Calculated properties

Within DFT (LDA), hexagonal Ag2Te (space group P6_3/mmc) (remark: without LO-TO splitting) is found to have a highest zone-center phonon of 123 cm-1. rhombohedral NaSbSSe (space group R3m) (on the lattice of NaIrSSe) was studied in hybrid DFT (HSE06), where its theoretical band gap equals 1.02 eV. Within BEEF-vdW, monoclinic Al5Rh2Ru3 (space group P2/m) is found to have a density of states within about 0.2 eV of the Fermi level of 0.566 states/eV per atom. Within DFT (r2SCAN), cubic WBaF6 (space group Fm-3m) (+2% uniaxial strain along [001], other dimensions held) (remark: without LO-TO splitting) is found to have a highest zone-center phonon of 623 cm-1. Ni2PtFe (space group P4/mmm) was studied in DFT (PBEsol), where its magnetic moment equals 1.18 μB/atom. Within SCAN+rVV10, orthorhombic MgSiAsP (space group I2_12_12_1) is found to have a hole mass (harmonic mean over directions) of 0.317 m_e. TaNb5N6 (space group P-62m) was studied in hybrid DFT (HSE06), where its volume equals 10.5 Å³/atom. Within hybrid DFT (HSE06), MgCdHg3Se5 (space group R3m) is found to have a theoretical band gap of 0.56 eV. Within DFT (r2SCAN), orthorhombic Hg3MgS3Te (space group Pmn2_1) is found to have a lowest optical phonon at the zone centre (negative if imaginary) of 18.34 cm⁻¹. triclinic NaICl (space group P1) was studied in hybrid DFT (HSE06), where its lowest optical phonon at the zone centre (negative if imaginary) equals 19.41 cm⁻¹. hexagonal InScTe2 (space group P6_3/mmc) was studied in hybrid DFT (HSE06), where its lowest optical phonon at the zone centre (negative if imaginary) equals 34.07 cm⁻¹. cubic FeV (space group Pm-3m) was studied in DFT (LDA), where its formation energy equals -0.21 eV/atom.